Simulation summary

crystal & space group & case & functional & calculated smallest direct gap [eV] \\
\hline
Ge2Sb4Se3Te5 & Cm & sheet, 1 layer & HSE06@PBE & 0.793 \\